First-principles data

Q: What does LAK on r2SCAN geometries give for Sn-substituted InSb (F-43m, 3.12% Sn occupancy on the In site, 4.5×10²⁰ cm⁻³) (periodic impurity array (q = 0), undoped r2SCAN+rVV10 latt. params., w/o SOC) (remark: the same calculation in HSE06 missed its lab check; the sampled k-points may miss some valleys)?
A: The electron optical mass is 0.173 m_0 and the unscreened plasma frequency is 1.89 eV.

Task: estimate the HSE06 on r2SCAN geometries result for substitutionally Mo-doped Zn2SnO4 (P4122) (12.5% of Zn sites, 3.1×10²¹ cm⁻³) (charge-neutral periodic doping, site bonded to 6 oxygen atoms, cell fixed to the undoped r2SCAN lattice, no spin-orbit interaction) (remark: this method missed its lab check).
Answer: electron optical mass 0.600 m_0 and unscreened plasma frequency 2.66 eV

Task: estimate the HSE06 on r2SCAN geometries result for substitutionally In-doped MgZnO2 (Pmc21, 6.25% of Mg sites, 1.3×10²¹ cm⁻³) (non-SOC calculation, ordered alloy host at its undoped r2SCAN lattice constants, periodic neutral impurity array) (remark: this method missed its lab check).
Answer: electron optical mass 0.509 m_0 and unscreened plasma frequency 1.89 eV

Q: What does LAK on r2SCAN geometries give for c-BN:O (F-43m) with O_N on 3.12% of N sites, 2.7×10²¹ cm⁻³ (neutral dopants arranged periodically, fixed undoped r2SCAN cell, without spin-orbit interaction) (remark: the same calculation in HSE06 missed its lab check; the mass is rough, as the band is strongly mixed)?
A: The electron optical mass is 0.471 m_0 and the unscreened plasma frequency is 2.79 eV.

Task: estimate the HSE06 on r2SCAN geometries result for wz-CdS (P6_3mc) with In substituting on 6.25% of the Cd sites, 1.2×10²¹ cm⁻³ (periodic impurity array (q = 0), undoped r2SCAN+rVV10 latt. params., w/o SOC) (remark: this method missed its lab check; the mass is rough, as the band is strongly mixed).
Answer: electron optical mass 0.498 m_0 and unscreened plasma frequency 1.86 eV

Task: estimate the LAK on r2SCAN geometries result for heavily As-doped diamond (Fd-3m, doping concentration 2.8 × 10²¹ cm⁻³, 1.56% of C lattice sites) (neutral dopants arranged periodically, fixed undoped r2SCAN cell, without spin-orbit interaction) (remark: the same calculation in HSE06 missed its lab check).
Answer: electron optical mass 0.452 m_0 and unscreened plasma frequency 2.91 eV

Task: estimate the DFT-r2SCAN result for substitutionally Ce-doped MgZnO2 (Pmc21, 12.5% of Mg sites, 2.6×10²¹ cm⁻³) (non-SOC calculation, ordered alloy host at its undoped r2SCAN lattice constants, periodic neutral impurity array) (remark: the same calculation in HSE06 missed its lab check; the mass is rough, as the band is strongly mixed).
Answer: electron optical mass 0.710 m_0 and unscreened plasma frequency 2.27 eV

Q: What does TASK on r2SCAN geometries give for MgZnO2 (Pmc2₁) with H replacing 1.56% of the O atoms, a dopant density of 6.6×10²⁰ cm⁻³ (ordered alloy, periodic array of neutral dopants, site beside 2 Mg and 2 Zn, at the undoped r2SCAN lattice, site symmetry m, no spin-orbit coupling) (remark: the same calculation in HSE06 missed its lab check; another form is close in energy, and other methods may prefer it)?
A: The electron optical mass is 0.569 m_0 and the unscreened plasma frequency is 1.27 eV.